DFT results

When ordered Zn0.25Cd0.75SeO3 (space group P-1) is calculated with PBE+D3 (remark: doubtful: it includes the strain energy of another functional's geometry), the ΔE_mix vs. Pnma CdSeO3 and Pnma ZnSeO3 is 4.527 meV per atom.
When ordered Zn0.75Cd0.25SeO3 (space group P-1) is calculated with r2SCAN meta-GGA (remark: doubtful: it includes the strain energy of another functional's geometry), the ΔE_mix vs. Pnma CdSeO3 and Pnma ZnSeO3 is 4.858 meV per atom.